4H-SiC (P6<sub>3</sub>mc), Ga–C complex (Ga<sub>Si</sub>–C<sub>i</sub>), 4H polytype, charge 0, spin 1/2, on the quasi-cubic site of Si, about Cs symmetry, nucleus: C with 4 Si at 1.88 to 1.91 Å, 2.72 Å from the atom with the most spin, mean of 2 alike
functional: HSE06
A<sub>iso</sub>(¹³C): 47.1 MHz
axial component b of the carbon-13 hyperfine tensor (A∥ = a + 2b): 4.37 MHz
atomic spin population (Voronoi partitioning): 0.046 electrons
N<sub>s</sub>↑ − N<sub>s</sub>↓ in the atom's PAW sphere: 0.007 electrons
local p-channel spin population (PAW-sphere projection): 0.024 electrons

diamond (C), Mg–S complex (Mg<sub>C</sub>–S<sub>C</sub>), charge +1, spin 1/2, about C3v symmetry, nucleus: C with 4 C at 1.50 to 1.55 Å, 2.4 Å from the atom with the most spin, mean of 3 alike
functional: r2SCAN on HSE06 geometries
remark: in a test radical the isotropic part was over 25% off the all-electron value
A<sub>iso</sub>(¹³C): 5.82 MHz
axial component b of the carbon-13 hyperfine tensor (A∥ = a + 2b): 1.62 MHz